Relaxed structures from a DFT study of COOH adsorbed on Ir(111) precovered with 3.1 acac per nm²

They can include metastable forms and reference structures, such as a clean host or a free molecule. Learned potentials proposed many of the starting structures, and made any amorphous part.

A slab (C25H35Ir150O10), relaxed in rev-vdW-DF2 with the first 100 atoms held:
220
Lattice="13.643 0 0 -6.8215 11.8152 0 0 0 30" pbc="T T F"
Ir 1.364 0.788 6
Ir 4.093 0.788 6
Ir 6.821 0.788 6
Ir 9.55 0.788 6
Ir 12.279 0.788 6
Ir 0 3.151 6
Ir 2.729 3.151 6
Ir 5.457 3.151 6
Ir 8.186 3.151 6
Ir 10.914 3.151 6
Ir -1.364 5.514 6
Ir 1.364 5.514 6
Ir 4.093 5.514 6
Ir 6.822 5.514 6
Ir 9.55 5.514 6
Ir -2.729 7.877 6
Ir 0 7.877 6
Ir 2.729 7.877 6
Ir 5.457 7.877 6
Ir 8.186 7.877 6
Ir -4.093 10.24 6
Ir -1.364 10.24 6
Ir 1.364 10.24 6
Ir 4.093 10.24 6
Ir 6.822 10.24 6
Ir 0 0 8.228
Ir 2.729 0 8.228
Ir 5.457 0 8.228
Ir 8.186 0 8.228
Ir 10.914 0 8.228
Ir -1.364 2.363 8.228
Ir 1.364 2.363 8.228
Ir 4.093 2.363 8.228
Ir 6.822 2.363 8.228
Ir 9.55 2.363 8.228
Ir -2.729 4.726 8.228
Ir 0 4.726 8.228
Ir 2.729 4.726 8.228
Ir 5.457 4.726 8.228
Ir 8.186 4.726 8.228
Ir -4.093 7.089 8.228
Ir -1.364 7.089 8.228
Ir 1.364 7.089 8.228
Ir 4.093 7.089 8.228
Ir 6.821 7.089 8.228
Ir -5.457 9.452 8.228
Ir -2.729 9.452 8.228
Ir 0 9.452 8.228
Ir 2.729 9.452 8.228
Ir 5.457 9.452 8.228
Ir 0 1.575 10.456
Ir 2.729 1.575 10.456
Ir 5.457 1.575 10.456
Ir 8.186 1.575 10.456
Ir 10.914 1.575 10.456
Ir -1.364 3.938 10.456
Ir 1.364 3.938 10.456
Ir 4.093 3.938 10.456
Ir 6.822 3.938 10.456
Ir 9.55 3.938 10.456
Ir -2.729 6.301 10.456
Ir 0 6.301 10.456
Ir 2.729 6.301 10.456
Ir 5.457 6.301 10.456
Ir 8.186 6.301 10.456
Ir -4.093 8.665 10.456
Ir -1.364 8.665 10.456
Ir 1.364 8.665 10.456
Ir 4.093 8.665 10.456
Ir 6.821 8.665 10.456
Ir -5.457 11.027 10.456
Ir -2.729 11.027 10.456
Ir 0 11.027 10.456
Ir 2.729 11.027 10.456
Ir 5.457 11.027 10.456
Ir 1.364 0.788 12.684
Ir 4.093 0.788 12.684
Ir 6.821 0.788 12.684
Ir 9.55 0.788 12.684
Ir 12.279 0.788 12.684
Ir 0 3.151 12.684
Ir 2.729 3.151 12.684
Ir 5.457 3.151 12.684
Ir 8.186 3.151 12.684
Ir 10.914 3.151 12.684
Ir -1.364 5.514 12.684
Ir 1.364 5.514 12.684
Ir 4.093 5.514 12.684
Ir 6.822 5.514 12.684
Ir 9.55 5.514 12.684
Ir -2.729 7.877 12.684
Ir 0 7.877 12.684
Ir 2.729 7.877 12.684
Ir 5.457 7.877 12.684
Ir 8.186 7.877 12.684
Ir -4.093 10.24 12.684
Ir -1.364 10.24 12.684
Ir 1.364 10.24 12.684
Ir 4.093 10.24 12.684
Ir 6.822 10.24 12.684
Ir 2.724 0.009 14.913
Ir 5.46 0.013 14.883
Ir 8.184 0.003 14.867
Ir 10.921 0.01 14.878
Ir 1.381 2.345 14.945
Ir -1.359 2.361 14.897
Ir 4.094 2.373 14.911
Ir 6.815 2.377 14.906
Ir 9.565 2.357 14.891
Ir -2.718 4.728 14.903
Ir 0.006 4.723 14.947
Ir 5.449 4.722 14.906
Ir 8.176 4.726 14.91
Ir -4.087 7.09 14.91
Ir -1.349 7.08 14.938
Ir 1.369 7.092 14.911
Ir 4.075 7.094 14.912
Ir 6.828 7.083 14.935
Ir -2.722 9.439 14.909
Ir -0.012 9.446 14.93
Ir 5.451 9.442 14.922
Ir -5.458 9.452 14.925
Ir 2.73 9.45 14.896
Ir -6.815 11.808 14.895
Ir 2.713 4.724 14.963
Ir 9.533 3.914 17.027
Ir -2.692 11.023 17.035
Ir 5.421 11.046 17.035
Ir -0.025 1.537 17.101
Ir 2.748 1.519 17.12
Ir 8.195 1.562 17.07
Ir 1.356 3.888 17.13
Ir 6.836 3.928 17.112
Ir -1.414 3.971 17.074
Ir -2.756 6.309 17.134
Ir 0.022 6.279 17.104
Ir 5.421 6.303 17.057
Ir 8.186 6.292 17.117
Ir -4.102 8.689 17.087
Ir -1.36 8.676 17.127
Ir 1.384 8.739 17.113
Ir 4.096 8.666 17.122
Ir 6.806 8.653 17.115
Ir 0.01 11.067 17.064
Ir 2.723 11.091 17.052
Ir 5.457 1.558 17.173
Ir 10.922 1.591 17.243
Ir 4.115 3.965 17.16
Ir 2.712 6.323 17.226
Ir -5.482 11.014 17.162
O 3.341 1.36 19.086
C -0.445 1.736 19.143
C 4.623 1.884 19.113
C 11.75 2.291 19.144
O -1.804 3.672 19.054
O 0.497 6.253 19.069
C 1.779 6.774 19.149
C 4.463 3.442 19.202
O 1.169 3.558 19.235
O 6.767 4.066 19.211
O 8.418 6.303 19.204
C -2.799 6.412 19.239
C 1.638 8.319 19.167
O -1.377 8.383 19.237
O 6.714 8.817 19.23
O -4.018 8.901 19.213
O 3.939 8.982 19.247
C -5.512 10.771 19.3
H -2.436 5.399 19.557
H 13.189 0.772 19.667
H 0.711 8.592 19.688
C 2.763 9.057 19.709
C -4.296 10.031 19.71
C 0.52 2.655 19.808
H 3.561 3.642 19.794
C 5.638 4.071 19.783
C 7.034 9.891 19.795
H -5.517 11.737 19.816
C 9.469 6.454 19.859
C -1.838 7.399 19.852
H 5.556 0.165 20.03
C 5.473 1.246 20.206
H 6.489 1.664 20.205
H 9.847 2.283 20.155
C 10.857 1.87 20.299
H 2.515 5.13 20.333
H 10.776 0.775 20.352
C 2.517 6.223 20.357
H 3.55 6.595 20.381
H 1.795 10.719 20.608
C 2.528 9.945 20.898
H -2.489 10.113 20.87
C -3.518 10.494 20.906
H -3.514 11.589 20.95
H 5.665 5.792 21.03
H 5.744 11.074 21.024
C 6.398 10.191 21.124
H 5.012 1.42 21.2
C 5.615 4.696 21.15
H 3.453 10.429 21.228
H 11.26 2.255 21.258
C 0.777 2.49 21.282
H 1.999 6.547 21.283
C 9.264 6.547 21.349
C -1.354 7.23 21.272
H 1.553 1.712 21.4
H -0.334 7.626 21.35
H 5.788 9.339 21.448
H -1.36 6.172 21.566
H 8.213 6.335 21.576
H 1.163 3.425 21.711
H 4.71 4.439 21.712
H 6.513 4.384 21.706
H -4.139 7.562 21.699
H 2.085 9.37 21.727
H -0.123 2.159 21.817
H -4.005 10.114 21.825
H 9.915 5.843 21.887
H 7.157 10.439 21.883
H -1.993 7.794 21.969
